Si-C bond breaking by HF in the water-solvated Si(OSiH3)3-CH3 cluster model of a low-permittivity organosilicate, 3 further explicit waters, etchant at 1 mol/L, direct path with no adduct; LC-ωPBE-D3(BJ)/SMD//B3LYP-D4 (remark: this method missed its lab check); Gibbs energy barrier at 25 °C (largest rise from the reactants or any minimum reached first): 178.4 kJ/mol; log10 of the Eyring rate per bond in s⁻¹ (25 °C, 1 mol/L of etchant): -18.5
TiN (100), bare, reaction Hf(OiPr)4 → C12H27HfO4* + H* (by C-H scission, on the surface's metal atoms; Hf(OiPr)4 = tetraisopropoxohafnium), 1.78 nm² cell; optB88-vdW//r²SCAN+rVV10 (remark: not checked against measurements); reaction energy (from the separated reactants to the adsorbed products): -2.98 eV
4H-SiC, nickel dopant on a silicon site (NiSi), 4H polytype, charge -2, spin 1, on the hexagonal site of Si, about C3v symmetry, nucleus: Ni with 4 C at 2.01 to 2.03 Å, part of the defect and with the most spin; HSE06 (remark: not checked against measurements); quadrupole coupling eQVzz/h of ⁶¹Ni: -45.0 MHz; field-gradient asymmetry η: 0.00
amorphous In-Zn oxide (In:Zn = 5:1), O atom (bonded to 3 In and 1 Zn; 3.89 Å from the defect) at interstitial H (charge -1; as a hydroxyl; nearest metals In at 2.6 Å, In at 2.7 Å, In at 2.8 Å, In at 2.9 Å and In at 2.9 Å); r2SCAN (remark: not checked against measurements; a learned potential made the glass; it may ionize in a larger cell; metals trap two of the electrons, and in HSE06 such forms are almost never as stable as charge +1; includes a lasting rearrangement of the glass; without the cell's charged background, about 0.2 eV higher per unit of positive charge; with the core hole its sign may differ); initial-state O 1s binding-energy shift (relative to its element's mean in the defect-free film): 0.19 eV; initial-state O 1s binding-energy shift (relative to the same atom without the defect): 0.05 eV
180° domain wall on (010) in ferroelectric orthorhombic Pca2_1 Hf0.5Zr0.5O2 with Hf substituted for Zr at the wall, with the tetragonal pattern reversed and the polar layers in register, which is locally Pbca, cations ordered in planes that alternate along c, charge 0, defect at (0.5, 0, 0.5) of the non-polar parent's cell, one defect per 53 Å² of wall, wall moving with oxygen crossing the cation plane; r²SCAN on r²SCAN+rVV10 geometries (remark: not checked against measurements); barrier for the wall to step through the defect (easier direction): 0.819 eV; barrier for the wall to step through the defect (harder direction): 0.825 eV; highest overall climb for the wall to pass the defect (easier direction): 0.821 eV; highest overall climb for the wall to pass the defect (harder direction): 0.825 eV; barrier for the same area of wall without the defect: 0.774 eV
bare amorphous InGaZnO4, surface O atom (bonded to H and 2 Ga; 0.4 Å below the adsorbate-free surface's top heavy atom) beside reacted EtSH (split into C2H5S (on Zn) and H (on O)), coverage 0.86 per nm²; r²SCAN on r²SCAN+rVV10 geometries (remark: one small patch, and a learned potential made the glass; other products may be lower); Bader charge of O (ground state): -1.26 e; Bader charge of O (with the core hole, counting its charge): -0.97 e
solid Mo(C16H20)H2 (C16H20 has SMILES CC(C)(c1ccc[cH-]1)C(C)(C)c1ccc[cH-]1), molecular crystal, space group C2/c, 4 formula units per primitive cell; r²SCAN-D4//rev-vdW-DF2 (remark: the same calculation in rev-vdW-DF2 missed its lab check on differences between like compounds); static sublimation energy (no vibrations): 110.4 kJ/mol; sublimation enthalpy at 298 K (estimated as the static energy minus 2RT): 105.5 kJ/mol; D4 dispersion part of the static sublimation energy: 69.5 kJ/mol
elementary step Mo(CH2CHCH2)2* + * → Mo(CH2CHCH2)(CH2CHCH)* + H* on Mo(110); rev-vdW-DF2 (remark: this method missed its lab check); activation barrier from the adsorbed reactant: 0.62 eV
an As dangling bond (backed by two Ga) with added H near the interface of Al2O3 on As-terminated GaAs(001), 0.7 Å into the GaAs from interface 1, the upper As-terminated (001) face of GaAs against Al2O3; HISS (remark: one site in one model; a lower structure may be missing; not checked against measurements); binding energy (positive if bound) relative to a free H atom (charge 0 before and after): 2.92 eV; binding energy (positive if bound) relative to a free H atom (Fermi level at the VBM of GaAs): 1.71 eV; binding energy (positive if bound) relative to a free H atom (Fermi level at mid-gap of GaAs): 2.52 eV; binding energy (positive if bound) relative to a free H atom (Fermi level at the CBM of GaAs): 2.15 eV
InGaZnO4:Si (R3m, 25% substitution on the Ga site, [Si] = 3.1×10²¹ cm⁻³), crystal with Ga and Zn in separate layers, periodic array of neutral dopants, at the undoped r2SCAN lattice, no spin-orbit coupling; HSE06 on r²SCAN geometries (remark: not checked against measurements); shift of the valence band edge on doping (aligned at the host's cores): -0.124 eV; spectral weight kept by the valence band edge: 92 %; share of the valence band edge on Si: 0.1 %; shift of the conduction band edge on doping (aligned at the host's cores): -0.383 eV; spectral weight kept by the conduction band edge: 98 %; share of the conduction band edge on Si: 3.5 %
Cl atom loss from gaseous TiHCl to form TiH; PBE0-D3(BJ)//ωB97X-D3(BJ) (remark: not checked against measurements); bond dissociation energy at 0 K: 4.79 eV
GaAs, oxygen dopant on an arsenic site (OAs), charge -1, O relaxed off the site; HSE06 (remark: from a small supercell, whose images affect the defect strongly); on-site force constant of O (softest direction): 2.8 eV/Å²; on-site force constant of O (intermediate direction): 10.6 eV/Å²; on-site force constant of O (stiffest direction): 15.6 eV/Å²